DFT results

Zn2VO4 (Imma) by hybrid DFT (HSE06) => net magnetization 0.00 μB/atom
Ga5 In1 N6 (P3m1) by DFT (r2SCAN) => net magnetization 0.00 μB/atom
Rh2 Sn1 U1 (I4/mmm) by DFT (r2SCAN) => net magnetization 0.66 μB/atom
Cl4 Fe1 Na2 (Pbam) by r2SCAN+U+rVV10 => net magnetization 0.00 μB/atom
Ag1 Cu7 In8 S16 (I-4) by hybrid DFT (HSE06) => net magnetization 0.00 μB/atom
Bi1 La2 Te1 (I4_1/amd) by DFT (PBEsol) => net magnetization 0.00 μB/atom
Cl2 Cr1 F1 (Immm) by r2SCAN+U+rVV10 => net magnetization 0.00 μB/atom
BaCaV4N8 (P-31m) by DFT (r2SCAN) => net magnetization 0.00 μB/atom
Ag3 P11 (Cm) by DFT (r2SCAN) => net magnetization 0.00 μB/atom
CaPtZn (Pnma) by r2SCAN+rVV10 => net magnetization 0.00 μB/atom
Si1 Ti3 (P4_2/n) by DFT (r2SCAN) => net magnetization 0.00 μB/atom
La3 O6 V1 (Cmc2_1) by r2SCAN+U+rVV10 (remark: the magnetic order is undecided) => net magnetization 0.20 μB/atom
Ba15 Mn1 P48 (P1) by r2SCAN+rVV10 (remark: the magnetic order is undecided) => net magnetization 0.08 μB/atom
F24 In7 Na1 Si4 (P-43m) by PBE0 => net magnetization 0.00 μB/atom
Li2 Pd5 Si1 (Cmcm) by DFT (r2SCAN) => net magnetization 0.00 μB/atom
μ-Nb7Fe6 by r2SCAN+rVV10 => net magnetization 0.00 μB/atom